When the O-site N dopant in a-InGaZnO4 (at an O site with original bond lengths of 1.85 and 1.86 Å (Ga–O) and 2.11 Å (Zn–O)) is calculated with HISS (remark: a learned potential made the glass; not checked against measurements, and a related check on crystals missed; a single hole may be bound too weakly; one site in one model; includes a lasting rearrangement of the glass), the (0/+1) charge transition level below the CBM is 1.12 eV and the (0/+1) charge transition level above the VBM is 2.15 eV.
When V_O defect in amorphous Ga-Zn oxide, Ga/Zn = 5/1 (per-site values, averaged) is calculated with HISS (remark: a learned potential made the glass; not checked against measurements), the (0/+2) charge transition level below the CBM is 0.87 eV, the energy separation E_C − E_T for the +2/0 transition, each charge state having made any downhill hop is 0.77 eV and the E_CBM − E(+2/0) with both charge states at the same site is 1.05 eV.
We ran DD-PBE0 on nitrogen substituting for oxygen in amorphous indium gallium oxide with In:Ga = 1:2 (at an O site with original Ga–O bond lengths of 1.86, 1.87 and 2.06 Å) (remark: a learned potential made the glass; not checked against measurements, and a related check on crystals missed; a single hole may be bound too weakly; one site in one model) and found that its (0/+1) charge transition level below the CBM is 1.67 eV, its (−1/0) charge transition level below the CBM is 1.39 eV, its (0/+1) charge transition level above the VBM is 2.24 eV and its (−1/0) charge transition level above the VBM is 2.52 eV.
We ran HISS on the nitrogen-on-oxygen substitutional defect in amorphous indium-gallium-zinc oxide (In:Ga:Zn molar ratio of 1:4:1) (at an O site with original bond lengths of 1.87 and 2.10 Å (Ga–O) and 2.18 Å (In–O)) (remark: a learned potential made the glass; not checked against measurements, and a related check on crystals missed; a single hole may be bound too weakly; one site in one model) and found that its (0/+1) charge transition level below the CBM is 1.98 eV, its (−1/0) charge transition level below the CBM is 0.53 eV, its (0/+1) charge transition level above the VBM is 1.84 eV and its (−1/0) charge transition level above the VBM is 3.28 eV.